{"compound": "Σ17 (410) boundary between NaCl-type MgO grains tilted symmetrically about [001]", "method": "r²SCAN", "shortest Mg–Mg interatomic distance [angstrom]": 2.82, "d_min(Mg-O) [angstrom]": 1.93, "shortest O–O interatomic distance [angstrom]": 2.82}
{"compound": "surface reaction NH_ads + O_ads → OH_ads + N_ads on Co(0001)", "method": "harmonic transition-state theory on r2SCAN+rVV10//rev-vdW-DF2", "remark": "the same calculation in rev-vdW-DF2 missed its lab check on barriers", "200 °C forward rate constant per site at unit coverages, log10(k/s⁻¹)": -1.5, "300 °C forward rate constant per site at unit coverages, log10(k/s⁻¹)": 1.1, "400 °C forward rate constant per site at unit coverages, log10(k/s⁻¹)": 2.9, "log10 of the backward rate constant in site⁻¹ s⁻¹ at 300 °C and unit coverages": 5.1}